formula & symmetry & case & method & semilocal ionisation energy [eV] & semilocal electron affinity [eV] \\
\hline
Al$_{3}$FO$_{4}$ (0001) & P$\bar{1}$, no. 2 & - & r2SCAN+rVV10 & 9.17 & 1.95 \\
CaHfN$_{2}$ (10$\bar{1}$4) & R$\bar{3}$m, no. 166 & against: water & r²SCAN & 3.46 & 2.60 \\
F$_{6}$HgMg$_{2}$ (001) & C2/m, no. 12 & - & r²SCAN & 8.41 & 5.14 \\